First-principles data

Task: estimate the r²SCAN+rVV10 result for a short-circuited Ir(111)/Hf$_{0.5}$Zr$_{0.5}$O$_{2}$(111)/Ir(111) capacitor with the film in the ferroelectric Pca2_1 phase (6 cation planes thick, ordered alloy, fcc Ir strained to fit the film, abrupt single-domain model, polarization counted from cubic fluorite, polarized from bottom to top, with one O vacancy just above cation plane 5 from the bottom (by its place in the cubic fluorite), on a site that is threefold in the bulk, one per 45 Å², neutral cell, planes counted from the interface that the polarization points away from) (remark: not checked against measurements; the vacancy moved to another sort of site, and these values are for that one).
Answer: defect-induced Δ(E$_{band}$ − E$_{F}$) in cation plane 1 -0.01 eV, defect-induced Δ(E$_{band}$ − E$_{F}$) in cation plane 2 -0.01 eV, defect-induced Δ(E$_{band}$ − E$_{F}$) in cation plane 3 -0.02 eV, defect-induced Δ(E$_{band}$ − E$_{F}$) in cation plane 4 -0.03 eV, defect-induced Δ(E$_{band}$ − E$_{F}$) in cation plane 5 -0.09 eV and defect-induced Δ(E$_{band}$ − E$_{F}$) in cation plane 6 0.01 eV

Task: estimate the PBEsol on r²SCAN geometries result for an extra Ti atom in organosilicate glass (SiCOH) with one methyl group to each Si (charge 0, mean over cells' lowest sites) (remark: not checked against measurements; the glass is a bond-switching model; this method may prefer other sites).
Answer: formation energy in the Ti-rich limit (bulk Ti reference) 2.15 eV and solution energy relative to a free Ti atom -3.67 eV

Task: estimate the r²SCAN result for a Zn atom (bonded to 4 O; to 5 O without the defect; 2.42 Å from the defect) at an O vacancy (charge +2; the missing O was bonded to 2 Ga and 2 Zn; nearest metals Ga at 2.0 Å, Zn at 2.4 Å, Ga at 2.8 Å, Zn at 2.9 Å and Zn at 3.3 Å) in amorphous oxide with a metal composition of In:Ga:Zn = 1:4:1 (remark: not checked against measurements; a learned potential made the glass; without the cell's charged background, about 0.2 eV higher per unit of positive charge; with the core hole its sign may differ).
Answer: initial-state Zn 1s core-level binding energy shift relative to the Zn average in the defect-free film -0.21 eV and Zn 1s binding energy shift without final-state effects, relative to the same atom in the absence of the defect 0.33 eV

Task: estimate the DD-r²SCAN result for Sn on Hf's site next to Ta on Hf's site in monoclinic HfO2 (space group P21/c) (net spin 1 μB at charge -2 and 2 μB at charge -3) (remark: the pair isn't bound at some charges).
Answer: mass-weighted displacement ΔQ between charge states -2 and -3 1.67 amu^½ Å and maximum ionic displacement between the -2 and -3 charge states 0.10 angstrom

Task: estimate the r²SCAN on HSE06 geometries result for a Mg$_{\mathrm{Si}}$ center in 3C-SiC (space group F$\bar{4}$3m) (3C polytype, charge 0, spin 1, about C3v symmetry, nucleus: C with 4 Si at 1.88 to 1.89 Å, 2.92 Å from the atom with the most spin, mean of 6 alike) (remark: in a test radical the isotropic part was over 25% off the all-electron value).
Answer: A$_{iso}$(¹³C) 6.52 MHz and b(¹³C) (where A∥ = a + 2b) 2.85 MHz

Task: estimate the r²SCAN result for the W-W pair (W on Cu's site) in Cu (space group Fm-3m) (108-site supercell, 3.64 Å apart, on lattice sites 3.57 Å apart, sharing 4 host neighbours).
Answer: change in total relaxation volume on association of the two defects 0.1 Å^3, maximum host-atom displacement 0.05 angstrom, net Bader charge of tungsten 0.58 e, shortest W-Cu interatomic distance 2.55 angstrom and distance of the tungsten atom from its nominal lattice position 0.03 angstrom

Task: estimate the r²SCAN result for Al on Sc's site next to a vacancy of O in cubic Sc2O3 (space group Ia-3) (charge 0, on the Sc site with 6 O at 2.12 Å, atom: Al with 5 O at 1.90 to 1.97 Å, part of the defect) (remark: the vacancy's electrons may be shared out unevenly).
Answer: ground-state q$_{Bader}$(Al) 2.29 e

Task: estimate the HSE06-D3(BJ)//r²SCAN+rVV10 result for the etch step (*N)2(*NH)SiF + HF(g) + HF(g) → (*N)(*NH)SiF2 + *NH + HF(g) (HF breaking the Si-N back bond (to *N), with a second HF as the proton's relay) on F/NH-terminated β-Si$_{3}$N$_{4}$(0001) (6.0 F/nm², 6.0 NH/nm²) (lateral cell size: 1.50 nm²) (remark: one edge is a state of the slab's back).
Answer: calculated electronic gap of the starting thin slab model, counting surface states 5.01 eV, position of the slab's highest filled level prior to reaction, with the vacuum level set to zero -6.91 eV and E$_{LUMO}$ − E$_{vac}$ of the slab before reaction -1.90 eV

Task: estimate the PBEsol on HSE06 geometries result for In on Al's site (charge 0; 1.4 Å into the amorphous Al2O3 from the interface; nearest its centre are In at 0.0 Å, O at 2.0 Å and O at 2.0 Å) in a stack of amorphous Al2O3 on amorphous InGaZnO4 (remark: atoms' shifts narrowly missed their lab check; one small model of the interface; includes a wider rearrangement of the stack; atoms move off their sites).
Answer: defect-induced initial-state O 1s binding-energy shift averaged over 2 atoms 2.0 Å from the defect center 0.12 eV, initial-state shift in the 1s binding energy of one oxygen atom caused by the defect centered 2.1 Å away 0.01 eV, initial-state shift in the 1s binding energy of one oxygen atom caused by the defect centered 2.2 Å away 0.02 eV, defect-induced initial-state O 1s binding-energy shift averaged over 2 atoms 2.6 Å from the defect center 0.48 eV, initial-state shift in the 1s binding energy of one oxygen atom caused by the defect centered 2.8 Å away 0.48 eV and initial-state shift in the 2p binding energy of one aluminum atom caused by the defect centered 3.0 Å away -0.03 eV

Q: What does r²SCAN give for the Mg$_{\mathrm{Al}}$-Mg$_{\mathrm{Al}}$ complex in AlN (lowest-energy configuration for each charge state) (remark: not checked against measurements)?
A: The relaxation volume for q = -1, E$_{F}$ at the VBM is 9.7 Å^3, the relaxation volume ΔV$_{rel}$ of the -1 charge state, Fermi energy at the conduction band edge is 2.9 Å^3, the linear strain dependence of the formation energy under in-plane biaxial tension on (001), defect charge -1, Fermi level pinned at the valence band edge is -379 meV/%, the rate of change of the formation energy with uniaxial-stress tensile strain along [100], q = -1, Fermi energy at the valence band edge, lowest value over orientations is -139 meV/% and the maximum strain derivative of the defect formation energy over orientations, uniaxial tension along [100], charge state -1, Fermi level at the VBM is -133 meV/%.

Q: What does r²SCAN give for a regular Si–O bond near the a-HfO$_{2}$/a-SiO$_{2}$ interface (model 2) (0.7 Å into the amorphous SiO2 from interface 1, total charge 0, reaction: Si-O + H2 → Si-H + H-O) (remark: one path at one site in one model; an end point may not be fully relaxed; may include a change elsewhere in the stack; only H's modes are counted; not checked against measurements)?
A: The change in forward barrier height due to zero-point energy, for hydrogen is 0.123 eV, the zero-point energy of the transition state minus that of the reactant state, with deuterium is 0.087 eV, the zero-point contribution to the barrier of the back reaction with hydrogen is -0.110 eV, the ΔE$_{ZPE}$,rev (D) is -0.078 eV, the zero-point vibrational energy (ZPVE) correction to the energy of reaction, with H is 0.233 eV and the reaction ZPE change, products minus reactants, with D is 0.165 eV.

Q: What does rev-vdW-DF2 on r²SCAN+rVV10 geometries give for the reaction Si-O + CH3OH → Si-OCH3 + H-O of one molecule with one Si-O bond in organosilicate glass (SiCOH) with one methyl group to three Si (modelled as Si30C10O55H30) (mean over 3 typical bonds) (remark: the same calculation in r2SCAN+rVV10 missed its lab check on reaction energies; the glass is a bond-switching model)?
A: The energy of reaction from the separated gas molecule and glass, negative when energetically favored is 0.37 eV.

Q: What does HSE give for C_N near the Al$_{2}$O$_{3}$/GaN(0001) interface (4.1 Å deep in GaN, interface 1, Ga-face (0001) GaN/Al$_{2}$O$_{3}$) (remark: one site in one model; shallow levels aren't counted)?
A: The charge state with minimum formation energy at the GaN VBM is 1 e and the charge state with the lowest formation energy for E$_{F}$ at the CBM of GaN is -1 e.

Task: estimate the r²SCAN-D4/SMD//B3LYP-D4 result for the aqueous cleavage of the Si-Ge bond of SiH2-Ge on an edge of a ten-atom cage cut from silicon and capped with H, as on a (100) face, with Si elsewhere (a cluster model of SiGe) by HF2⁻ (with 3 extra explicit water molecules and 1 M etchant, via an associative route) (remark: this method missed its lab check).
Answer: Gibbs energy change ΔG for forming the prereaction complex from the separated reactants at 25 °C 26.9 kJ mol⁻¹, relative Gibbs energy of TS1 (Si-F formation, 25 °C, separated reactants taken as zero) 57.6 kJ mol⁻¹, G$_{rel}$ of the 1st intermediate (adduct, T = 25 °C, referenced to separated reactants) 45.2 kJ mol⁻¹, relative free energy of the bond-cleaved second intermediate bearing a new group on its center (25 °C, sum of isolated reactants set to zero) 57.5 kJ mol⁻¹, ΔG(TS3, H transfer) vs. separated reactants at 25 °C 56.0 kJ mol⁻¹ and relative free energy of the product complex (PC) at 25 °C, with the sum of the isolated reactants set to zero -23.1 kJ mol⁻¹

Q: What does rev-vdW-DF2 give for Al(CH$_{3}$)$_{2}$F adspecies on the Al termination of NiAl(100) (remark: this method missed its lab check on binding energies; some starts fell apart, so it may be short-lived)?
A: The harmonic free energy of adsorption at 10 Pa and 200 °C is -0.51 eV, the harmonic free energy of adsorption at 10 Pa and 300 °C is -0.25 eV and the harmonic free energy of adsorption at 10 Pa and 400 °C is 0.00 eV.

Task: estimate the HISS result for a V$_{\mathrm{Ge}}$ center in alpha-quartz GeO$_{2}$ (space group P3$_{1}$21) (total magnetic moment 0 μB for q = 0 and 1 μB for q = -1, metastable configuration at q = 0) (remark: a lower electronic state was found; it has rearranged away from the named sites; one charge is never the lowest (negative U); such values missed their lab check).
Answer: structural relaxation energy of the q = 0 state from the atomic positions of the q = -1 state 4.56 eV

Task: estimate the ωB97M-V/C-PCM//B3LYP-D4 result for the aqueous cleavage of the Zr-O bond of Zr(OH)3-OZr(OH)3 (a cluster model of ZrO2) by water (2 further explicit waters, in pure water, hydrolysis) (remark: this method missed its lab check; the change with temperature is unreliable; rough, as its top isn't a saddle; the metal has fewer neighbors than in many solids, so may react far more easily than its film; the metal may hold too few waters; ωB97M-V's barriers on metals are below measured ones; forms with a further bridge, which can be much lower, were left out).
Answer: log10 of the pseudo-first-order Eyring rate constant per bond in s⁻¹ at 80 °C in pure water 1.6 and log10 of the pseudo-first-order Eyring rate constant per bond in s⁻¹ at 160 °C in pure water 3.6

Q: What does r²SCAN+rVV10 give for a single Sb adatom on Ru(0001), with a quarter layer of O in hcp hollows (2×2) (unreacted with the surface) (remark: this method missed its lab check; the slab's magnetism may be an artefact)?
A: The atomic binding energy to the surface, referenced to the atom in vacuum (positive if bound) is 4.13 eV.

Q: What does r²SCAN give for AlP (F-43m) with Te replacing 3.12% of the P atoms (7.6×10²⁰ cm⁻³) (periodic charge-neutral doping, pristine r2SCAN lattice constants, SOC not included) (remark: not checked against measurements)?
A: The dopant-induced VB edge shift (host-core reference) is -0.039 eV, the unfolded weight at the valence band edge E$_{v}$ is 100 %, the Te-projected weight of the valence-band edge is 3.7 %, the conduction-band shift ΔE$_{c}$ relative to the undoped crystal, aligned at the host cores is -0.057 eV, the remaining spectral weight at the bottom of the conduction band is 99 % and the Te character at the bottom of the conduction band is 2.4 %.

Q: What does one-shot HSE06 on r²SCAN+rVV10 orbitals and geometries give for an m-HfO$_{2}$ (001) slab in vacuum (P21/c, 6 cation layers) (bare 2×1 supercell of 53 Å² with 1 Zr substituting for Hf, dopants in the surface cation layer) (remark: not checked against measurements; the k-mesh can miss a band edge)?
A: The E$_{vac}$ − E$_{VBM}$ at the surface closest to the dopants is 8.10 eV, the ionization energy at the surface far from the dopants is 8.17 eV, the E$_{vac}$ − E$_{CBM}$ at the surface near the dopants is 2.78 eV, the surface electron affinity on the side of the slab furthest from the dopant atoms is 2.85 eV and the calculated band-gap energy (counting any surface states) is 5.3 eV.

Task: estimate the PBEsol on HSE06 geometries result for an O vacancy (charge +2; 0.6 Å into the amorphous SiO2 from the interface; nearest its centre are Si at 1.9 Å, O at 2.1 Å and Si at 2.2 Å) in a stack of SiO$_{2}$/4H-SiC(11$\bar{2}$0) interface (remark: atoms' shifts narrowly missed their lab check; one small model of the interface).
Answer: initial-state shift in the 2p binding energy of one silicon atom caused by the defect centered 2.8 Å away 1.00 eV, initial-state shift in the 1s binding energy of one carbon atom caused by the defect centered 2.9 Å away 1.44 eV, initial-state shift in the 1s binding energy of one oxygen atom caused by the defect centered 2.9 Å away 0.88 eV, initial-state shift in the 1s binding energy of one carbon atom caused by the defect centered 3.0 Å away 1.31 eV, initial-state shift in the 1s binding energy of one carbon atom caused by the defect centered 3.1 Å away 1.23 eV and initial-state shift in the 1s binding energy of one carbon atom caused by the defect centered 3.3 Å away 1.54 eV

Q: What does PBE0-D3(BJ)//ωB97X-D3(BJ) give for the protonolysis reaction NbClF$_{4}$(g) + HCl(g) → NbCl$_{2}$F$_{3}$(g) + HF(g) (remark: the same calculation in ωB97M-V missed its lab check on transition metals' reaction enthalpies)?
A: The enthalpy of reaction at 298 K is 23.6 kJ mol⁻¹.

Task: estimate the RPBE//r²SCAN+rVV10 result for the reaction O-H* + SiH3(NiPr2) → O-SiH3* + HNiPr2 (first ligand exchange) on hydroxylated β-Ga$_{2}$O$_{3}$(010) facet with 5.8 terminal OH and 5.8 bridging OH per square nanometre (computational cell spanning 1.37 nm^2) (remark: r2SCAN+rVV10 missed its lab check on barriers; other bonds change too).
Answer: ΔE‡ relative to the adsorbed reactants 0.50 eV, transition state energy E$_{TS}$ referenced to the non-interacting reactants 0.90 eV, reverse barrier from the adsorbed products 1.03 eV and overall activation energy (maximum energy increase from any state to any later state, including desorption) 0.90 eV

Task: estimate the r²SCAN with half a core hole result for an O atom (neighbours Ga at 1.85 Å (which has 4 O), In at 2.22 Å (5 O), In at 2.34 Å (6 O)) in amorphous oxide with a metal composition of In:Ga:Zn = 2:1:3 (pristine, quenched model 1, 1 eV broadening, energies calibrated against the measured ZnO peak) (remark: not checked against measurements; a learned potential made the glass).
Answer: O K-edge XANES peak height (absolute cross section, peak 1 of 3) 0.88 Mb, X-ray absorption cross-section σ at the 2nd of 3 O K-edge peaks 0.95 Mb and photoabsorption cross-section σ at the 3rd of 3 O K-edge peaks 1.21 Mb

Q: What does harmonic transition-state theory on rev-vdW-DF2 give for the conversion of cyclo[CH(SiH$_{3}$)CHCHCHCH]* to cyclo[CH(SiH$_{2}$)CHCHCHCH]* plus H* on the (210)-oriented, Si-terminated HfSi slab (axes b < c < a) (remark: this method missed its lab check on barriers; the saddle has no imaginary mode on a rigid slab)?
A: The log10 of the forward rate coefficient in s⁻¹ at 200 °C is 10.5, the log10 of the forward rate coefficient in s⁻¹ at 300 °C is 10.8, the log10 of the forward rate coefficient in s⁻¹ at 400 °C is 11.0, the log10 k$_{b}$ (s⁻¹ per site, unit coverages) at 300 °C is 11.7 and the log10 of the reaction probability per incident gas molecule at 300 °C is 0.0.

Q: What does r²SCAN+rVV10 give for the etch step (*Si)(*SiH)2Si• + COF2(g) → (*Si)(*SiH)2SiF + COF(g) (the dangling bond taking F from COF2) on Si(110) surface with each topmost Si atom bonded to one H atom (lateral cell size: 1.25 nm²) (remark: not checked against measurements)?
A: The binding energy of the reactant to the surface (negative if bound) is -0.20 eV, the energy of reaction for infinitely separated reactants and products is -0.51 eV, the reaction energy ΔE$_{r}$ (free reactants to adsorbed products, desorption excluded) is -0.70 eV and the energy required to desorb the volatile reaction product is 0.19 eV.

Q: What does CCSD(T)//ωB97X-D3(BJ) give for gaseous GaCl3(NHMe2) (name: trichloro(dimethylamine)gallium) (remark: not checked against measurements)?
A: The ionisation energy (vertical) is 10.99 eV, the adiabatic ionization energy (AIE) with the cation as a loose complex of fragments is 9.55 eV, the electron affinity E(optimized neutral) − E(optimized anion) is 0.45 eV and the vertical photodetachment energy of the anion is 2.35 eV.

Task: estimate the r²SCAN result for interstitial S diffusion in MoSi$_{2}$ (space group I4/mmm) (highest saddle point along the three-dimensional migration path, S adjacent to 4 Si and 4 Mo) (remark: rough, from a coarse k-mesh).
Answer: relaxation volume 19.5 Å^3

Q: What does harmonic transition-state theory on RPBE//rev-vdW-DF2 give for the reaction AlH3(N(CH3)3)* → AlH3* + N(CH3)3* on Mo(110) precovered with 5.3 I per nm² (1.12 nm² cell) (remark: the layer rearranges into a higher form than its reference, and a lower one may exist; no saddle, and the path may rise further; may be too fast, as any rise to the separated fragments isn't counted)?
A: The log10 γ (reaction probability per gas-phase collision with the surface, no blocking by the layer, 300 °C) is -3.7.

Q: What does HSE give for Si on Al's site next to Zr on Al's site in alpha-Al2O3 (space group R-3c) (charge +1, spin 1/2, about C1 symmetry, nucleus: O with 1 Si at 1.69 Å, 2 Al at 1.90 to 2.17 Å and 1 Zr at 2.09 Å, 2.09 Å from the atom with the most spin) (remark: this charge is never the stable one)?
A: The ¹⁷O isotropic hyperfine coupling constant is -16.7 MHz, the ¹⁷O anisotropic hfi parameter (A∥ − a)/2 is -5.79 MHz, the e²qQ/h for ¹⁷O is -3.85 MHz, the electric field gradient asymmetry parameter is 0.76, the Voronoi atomic spin population ρ is 0.070 electrons and the N$_{s}$↑ − N$_{s}$↓ in the atom's PAW sphere is 0.002 electrons.

Q: What does r²SCAN+rVV10 + transition-state theory with a kT/h prefactor give for a Si₂Ge≡Ge• centre near the SiO$_{2}$/relaxed Si$_{0.75}$Ge$_{0.25}$(001) interface (0.9 Å into the Si0.75Ge0.25 from interface 1, total charge 0, reaction: Ge• + HF → Ge-F + H) (remark: one path at one site in one model; the released atom ends up bonded, not free; not checked against measurements)?
A: The log10 k$_{f}$ (k$_{f}$ in s⁻¹, ZPE-corrected) at 125 °C is -0.2 and the log10 k$_{f}$ (k$_{f}$ in s⁻¹, ZPE-corrected) at 400 °C is 5.4.

Q: What does r²SCAN give for the Mo_Al substitutional defect at the coincidence interface between RuAl(110) and O-terminated SiO$_{2}$(0001) (α-quartz) (lowest-energy site, one solute atom per 1.26 nm², 10:6 surface unit cell match, twist angle 0°, SiO$_{2}$ strain 1.1% and -1%) (remark: an idealized interface, with no sites tried inside the SiO2; the partner has distorted; may not be fully relaxed; the host has moments that may be an artifact; the interface was relaxed in a higher electronic state)?
A: The nearest Ru neighbour distance from the Mo solute is 2.43 angstrom, the nearest Al neighbour distance from the Mo solute is 2.90 angstrom, the Bader charge of the Mo solute is 0.80 e and the Mo solute Voronoi volume is 14.7 Å^3.